At the PBEsol on r²SCAN geometries level, substitutional Sc on the Si site in zirconium disilicide (space group #63) (lowest of the nonequivalent sites, elemental-reference or zero-vacancy-energy bounds for the rich limits, equilibrium with other compounds disregarded) (remark: not checked against measurements) shows a dissolution energy of Sc from bulk Sc (Zr-rich) of -0.25 eV and a dissolution energy of Sc from bulk Sc (Si-rich) of 0.89 eV. According to PBEsol on r²SCAN geometries, Au on Pd's site in Pd2Si (space group P-62m) (the lowest of the inequivalent sites) (remark: not checked against measurements) has a dissolution energy of Au with elemental bulk Au and Pd as reference states of 0.88 eV. At the r2SCAN meta-GGA level, B at a vacancy trap on the C sublattice of zirconium(IV) carbide (space group #225) (6 Zr around B, vacancy creation plus B insertion, α-boron and elemental C reservoirs) (remark: not checked against measurements) shows a solution energy without ZPE correction of 1.29 eV. At the r2SCAN meta-GGA level, substitutional Ca on the Nb site in columbium carbide (space group #225) (chemical potentials bounded by the elemental phases or spontaneous vacancy formation, competing compounds not considered) (remark: not checked against measurements) shows a dissolution energy of Ca from bulk Ca (Nb-rich) of 0.69 eV and a dissolution energy of Ca from bulk Ca (C-rich) of 0.63 eV. According to r2SCAN meta-GGA, a Rh interstitial in ditantalum carbide (space group #164) (remark: not checked against measurements) has a solution energy of Rh relative to bulk Rh of 5.25 eV. According to r2SCAN meta-GGA, a Sb interstitial in titanium disilicide (space group #63) (remark: not checked against measurements; it pushes an atom of Si off its site) has a solution energy of Sb relative to bulk Sb of 6.31 eV. At the optB86b-vdW on r²SCAN geometries level, a substitutional Sc atom in metallic silver (space group #225) (remark: not checked against measurements) shows a solution energy of Sc relative to bulk Sc of -0.80 eV. According to RPBE, interstitial P in Ni (space group Fm-3m) (ferromagnetic, most stable site, P next to 6 Ni, P taken from PH3 with release of H2) (remark: not checked against measurements) has a solution energy without ZPE correction of 1.22 eV and a heat of solution with zero-point correction of 1.07 eV.